Simulation summary

Crystal & Symmetry & Method & Remark & Result \\
\hline
In6P3AsSb2 & P3m1 & WC & doubtful: it includes the strain energy of another functional's geometry & formation energy from the elements -0.12 eV atom⁻¹ \\
CF3I & Cmce & DFT (LDA) & - & atomic volume 18.0 Å³ per atom \\
Ni5AgIn9 & P31m, no. 157 & MACE-MPA-0 (machine-learned potential) & without LO-TO splitting & maximum zone-center phonon frequency (no LO-TO splitting) 213 cm^-1 \\
CdHgS2 & Pna2_1, no. 33 & DFT-PBEsol & - & atomic volume 25.0 Å³ per atom \\